Simulation summary

CsPb2F5 in I4/mmm (-0.8% uniaxial strain along [100]) was studied in DFT-r2SCAN, where its volume equals 19.3 Å³ per atom.
Ca2MgSnN in P4/mmm was studied in TM, where its volume equals 20.9 Å³ per atom.